Simulation summary

r²SCAN predicts that Pmc21 MgZnO2 doped with 2.6×10^21 cm^-3 Mo on Mg sites (12.5% substitution) (ordered alloy, periodic array of neutral dopants, at the undoped r2SCAN lattice, site symmetry 1) (remark: not checked against measurements; the host is distorted throughout the cell; another form is close in energy, and other methods may prefer it) has a mean Δa/a0 (free cell) of 0.587 %, a relaxed-cell strain along a of -0.416 %, a relaxed-cell strain along b of 1.371 %, a (c − c₀)/c₀ expected on cell optimisation of 0.806 %, a relative change in lattice parameter per unit dopant concentration of 2.22 Å^3 and a theoretical strain-only band gap change ΔEg on doping of -0.082 eV. r²SCAN predicts that Be-doped 4H-SiC (P6₃mc, 1.56% of C sites substituted, 7.6×10²⁰ cm⁻³) (periodic array of neutral dopants, site beside 4 Si (quasi-cubic), at the undoped r2SCAN lattice, site symmetry 3m) (remark: not checked against measurements; another form is close in energy, and other methods may prefer it) has a mean Δa/a0 (free cell) of 0.237 %, a (c − c₀)/c₀ expected on cell optimisation of 0.404 %, a linear strain transverse to c on releasing the cell constraint of 0.154 %, a relative change in lattice parameter per unit dopant concentration of 3.14 Å^3 and a theoretical strain-only band gap change ΔEg on doping of -0.012 eV. r²SCAN gives In2O3 (Ia-3) doped with bromine to 9.5×10²⁰ cm⁻³ (2.08% of the oxygen sites) (periodic charge-neutral doping, pristine r2SCAN lattice constants) (remark: not checked against measurements) a mean Δa/a0 (free cell) of 0.684 %, a relative change in lattice parameter per unit dopant concentration of 7.17 Å^3 and a theoretical strain-only band gap change ΔEg on doping of -0.116 eV. r²SCAN predicts that Si (Fd-3m) substitutionally doped with 1.5×10²¹ cm⁻³ O (3.12 at.%) (periodic array of neutral dopants, at the undoped r2SCAN lattice, site symmetry mm2) (remark: the host is distorted throughout the cell) has a mean Δa/a0 (free cell) of -0.680 % and a relative change in lattice parameter per unit dopant concentration of -4.39 Å^3. r²SCAN gives InN (P63mc) with S on 2.78% of the N sites (8.9×10²⁰ cm⁻³) (periodic array of neutral dopants, at the undoped r2SCAN lattice) (remark: not checked against measurements) a mean Δa/a0 (free cell) of 0.539 %, a (c − c₀)/c₀ expected on cell optimisation of 0.661 %, a linear strain transverse to c on releasing the cell constraint of 0.478 % and a relative change in lattice parameter per unit dopant concentration of 6.05 Å^3.